First-principles data

[PBEsol on HSE06 geometries] monoclinic HfO2, Lu-for-Hf substitution next to a F-for-O substitution, charge +1, spin 1/2, on the O site with 3 Hf at a mean 2.08 Å, about C1 symmetry, nucleus: Hf with 7 O at 2.04 to 2.24 Å, 2.15 Å from the atom with the most spin: N↑ − N↓ in the atom's Voronoi cell = -0.009 electrons
[PBEsol on HSE06 geometries] 4H-SiC, Ir-for-Si substitution, 4H polytype, charge -1, spin 1, on the hexagonal site of Si, about Cs symmetry, nucleus: Si with 4 C at 1.84 to 1.89 Å, 3.12 Å from the atom with the most spin (remark: the ground state is unsure): N↑ − N↓ in the atom's Voronoi cell = 0.025 electrons